{"formula": "YMn2Ga4", "sg": "I4/mmm", "xc": "r²SCAN+SOC", "m_L(Mn) with spins along the c direction [μ_B]": 0.009, "Mn orbital magnetic moment (spin quantization axis along a) [μ_B]": 0.013}